Q: What does GGA-PBE give for HfTiSi2C4 (space group P3m1) (remark: doubtful)?
A: The direction-averaged optical dielectric constant is 12.38 and the zero-frequency electronic refractive index (directional average) is 3.519.

Q: What does GGA-PBEsol give for HfZrSi2O8 (space group Imm2)?
A: The direction-averaged optical dielectric constant is 4.498 and the zero-frequency electronic refractive index (directional average) is 2.121.

Task: estimate the GGA-PBEsol result for HfZrTi2O8 (hafnium zirconium titanium oxide) (space group C222).
Answer: direction-averaged optical dielectric constant 5.508 and zero-frequency electronic refractive index (directional average) 2.347

Task: estimate the GGA-PBE result for wurtzite aluminum nitride.
Answer: direction-averaged optical dielectric constant 4.543, zero-frequency electronic refractive index (directional average) 2.131 and optical birefringence (extraordinary minus ordinary) 0.052
Experimentally, it has an electronic permittivity of 4.6 and a refractive index of 2.15 (infrared).